DFT results

Within ωB97M-V/SMD//B3LYP-D4 with no outer waters, [TiO(C2H3O2)2(OH)2]²⁻ in aqueous solution (distorted octahedral, singlet, ligand bound by 3 carboxyl O; ligand, in any protonation state: acetate) is found to have an intrinsic atomic orbital charge on Ti of 1.33 e, a mean intrinsic atomic orbital charge per acetate ligand of -0.71 e, a mean intrinsic atomic orbital charge per hydroxide ligand of -0.55 e, an intrinsic atomic orbital charge on the oxo ligand of -0.82 e and an intrinsic atomic orbital charge on the most positive H of 0.375 e.